Computed values

With WC, we obtain for a slab cut parallel to the (001) plane of iron (Fe) (around 7 angstroms thick, outermost iron swapped out for cobalt) a magnetic moment of 2.2 Bohr magnetons per atom.
Calculations on the (001) face of CoPtNi intermetallic (P2/m, no. 10) (19.2 Å thick film) with PBE yield a magnetic moment of 1.0 Bohr magnetons per atom.